Q: What does PET-OMat-S (machine-learned potential) give for Sn4ZnTe5 (R-3m) (remark: without LO-TO splitting)?
A: The highest phonon wavenumber at q = 0 (without LO–TO splitting) is 134 cm⁻¹.

Task: estimate the MACE-MPA-0 (machine-learned potential) result for orthorhombic SrRuAl2 (Cmcm, no. 63) (remark: without LO-TO splitting).
Answer: highest phonon wavenumber at q = 0 (without LO–TO splitting) 313 cm⁻¹

Q: What does SevenNet-0 (machine-learned potential) give for monoclinic La5LuAs6 (C2/m, no. 12) (remark: without LO-TO splitting)?
A: The highest phonon wavenumber at q = 0 (without LO–TO splitting) is 160 cm⁻¹.

Task: estimate the SevenNet-0 (machine-learned potential) result for rhombohedral RuNi3Ti3Al (R3m, no. 160) (remark: without LO-TO splitting).
Answer: highest phonon wavenumber at q = 0 (without LO–TO splitting) 313 cm⁻¹

Q: What does CHGNet 0.3.0 (machine-learned potential) give for trigonal LaRuSbO6 (P312, no. 149) (remark: without LO-TO splitting)?
A: The highest phonon wavenumber at q = 0 (without LO–TO splitting) is 547 cm⁻¹.

Q: What does SevenNet-l3i5 (machine-learned potential) give for CoCu (Pm-3m) (remark: without LO-TO splitting)?
A: The highest phonon wavenumber at q = 0 (without LO–TO splitting) is 279 cm⁻¹.

Q: What does r²SCAN give for rhombohedral MnIr2Al4 (R-3m, no. 166) (remark: without LO-TO splitting)?
A: The highest phonon wavenumber at q = 0 (without LO–TO splitting) is 377 cm⁻¹.

Q: What does PBEsol+D3 give for trigonal ordered Mg0.5Zn0.5Se (P3m1, no. 156) (remark: without LO-TO splitting)?
A: The highest phonon wavenumber at q = 0 (without LO–TO splitting) is 312 cm⁻¹.